Simulation summary

monoclinic Zr5TaSb2 (C2/c), neutral vacancy on the Ta sublattice, 32-atom cell, μi = μi(pure element) | DFT-PBEsol | E_form: 2.3 eV
tetragonal VAgGa (P4/nmm), Mo on the vanadium site, 1 out of 8 | DFT (LDA) | D(E) averaged from about 0.4 eV below to about 0.4 eV above EF: 0.507 states/eV per atom
tetragonal LaVO4, Sc on the vanadium site, 1 out of 6 | EV93 (remark: doubtful: the moment doesn't fit the electron count, so bands are partly filled on this k-mesh) | cell spin magnetic moment: 1.376 μB | maximum atom-resolved spin moment: 0.239 μB
tetragonal Cs2InBr4Cl (I4mm) | DFT (r2SCAN) | E_f: -1.7 eV/atom
orthorhombic Ba5Se4Te (Immm) | PET-OMAD-S (machine-learned potential) | bulk modulus B0: 36 GPa
orthorhombic BaP2O4H4 (Ccce), N on the O site, 1 out of 16 | rVV10 | substitution energy: 5.3 eV
trigonal LiBaInCl6 (P312), neutral H at an interstitial site, 27-atom cell, μi = μi(pure element) | SCAN+rVV10 (remark: doubtful: it includes the strain energy of another functional's geometry) | E_form: 1.7 eV
monoclinic Ba2CaWO6 (C2/m), (010)-oriented surface, film 11.8 angstroms in thickness | DFT (r2SCAN) | average nearest-neighbor distance: 2.118 Å | z_max − z_min of the slab's atomic positions: 11.27 Å | minimum nearest-neighbour distance: 1.813 Å
trigonal HfNbMo2N4 (P3m1), neutral Nb on the Hf site, 32-atom cell, μi = μi(pure element) | DFT (r2SCAN) | E_form: 0.7 eV
MnPt2Cu6 (C2/m), (100) surface, 21.0 Å film | DFT (r2SCAN) (remark: not the ground state) | surface energy per unit area: 1.9 J/m^2
monoclinic Hf5TeSe7 (Cm) | MACE-MPA-0 (machine-learned potential) | mean atomic volume: 24 Å^3/atom
Co2Ge, slab model of the (100) surface, thickness t ≈ 7 Å | HISS | total magnetic moment per atom: 1.0 μB/atom
monoclinic Hg5SSeTe3 (Cm), Bi on the Te site (site 3 of 3), 1 out of 9 | DFT-PBEsol | substitution energy: 1.1 eV
Y2Pt2Bi (P4/mbm), (100) surface, 3.9 Å film | r2SCAN+SOC | D(E) averaged from about 0.2 eV below to about 0.2 eV above EF: 0.283 states/eV per atom
monoclinic Pt2Ni5 (C2/m) | DFT-PBEsol | D(E) averaged from about 0.2 eV below to about 0.2 eV above EF: 1.514 states/eV per atom | spin polarization P close to the Fermi level: -67.86 % | maximum atom-resolved spin moment: 0.723 μB
monoclinic GaAl2PSb2 (Cm), (010)-oriented surface, film 8.4 angstroms in thickness | DFT (LDA) | ionization potential (IP): 5.1 eV
CoCN2 (P63/mmc) | DFT-PBEsol | D(E) averaged from about 0.4 eV below to about 0.4 eV above EF: 0.417 states/eV per atom
orthorhombic La5P4As (Immm) | hybrid DFT (HSE06) (remark: doubtful: it includes the strain energy of another functional's geometry) | E_f: -1.8 eV/atom
monoclinic NiPtAg4Cu10 (Pm) | DFT (r2SCAN) | mean atomic volume: 13 Å^3/atom
tetragonal BeGaAlTe4 (I-4), neutral Al on the Ga site, 35-atom cell, μi = μi(pure element) | hybrid DFT (HSE06) | E_form: -0.3 eV
Y2BiO2 (I4/mmm), Se substituting for O, 1 in 10 | v2-sregTM | D(E) averaged from about 0.4 eV below to about 0.4 eV above EF: 0.126 states/eV per atom
hexagonal Co2AgAl (P-6m2) | DFT (r2SCAN) (remark: doubtful) | maximum atom-resolved spin moment: 1.514 μB
tetragonal CoPtAl2 (P4/mmm) | r2SCAN+SOC | D(E) averaged from about 0.4 eV below to about 0.4 eV above EF: 0.360 states/eV per atom
orthorhombic Zr3TiO8 (Cmmm), Hf on the Zr site (site 1 of 2), 1 out of 6 | r2SCAN+D3(BJ)-ATM | calculated width of the largest electronic gap close to EF: 3.030 eV | calculated energy separation between the highest filled and lowest empty states: 3.030 eV
weberite-type Na2NiCrF7, neutral vacancy on the F sublattice (next to 1 Cr and 1 Ni), 44-atom cell, μi = μi(pure element) | r2SCAN+rVV10 (remark: not the ground state; doubtful: it includes the strain energy of another functional's geometry) | E_form: 5.6 eV
La4GeBiTe2 (P2/m), In substituting for Bi, 1 in 4 | r2SCAN+SOC | D(E) averaged from about 0.4 eV below to about 0.4 eV above EF: 0.334 states/eV per atom
orthorhombic HfV2P (Cmcm), (100)-oriented surface, film 5.0 angstroms in thickness | HISS | electron work function: 3.3 eV
tetragonal MgY2Se3 (I4/mmm) | PET-OMat-S (machine-learned potential) | E_f: -1.6 eV/atom
γ-Mg2SiO4, Cd on the Si site, 25% Cd substitution | hybrid DFT (HSE06) (remark: doubtful: the cells may differ in a second way, such as a distortion that only some of them made, so their differences needn't come from the stated change) | calculated width of the largest electronic gap close to EF: 3.221 eV | calculated energy separation between the highest filled and lowest empty states: 1.708 eV [lab value: undoped Mg2SiO4 (forsterite, Pnma): band gap 7.8 eV]
PdSn, slab model of the (110) surface, approximately 10 Å thick, with Si on the outermost Sn sites | hybrid DFT (HSE06) | calculated energy gap: 0.0 eV
V2W (I4/mmm), Cr substituting for V, 1 in 18 | GAM | D(E) averaged from about 0.4 eV below to about 0.4 eV above EF: 1.176 states/eV per atom
tetragonal FePtNi2 (P4/mmm), Mn on the Fe site, 1 out of 8 | DFT (r2SCAN) | D(E) averaged from about 0.4 eV below to about 0.4 eV above EF: 0.562 states/eV per atom | spin polarization P close to the Fermi level: -54.30 % | cell spin magnetic moment: 42.91 μB | maximum atom-resolved spin moment: 3.915 μB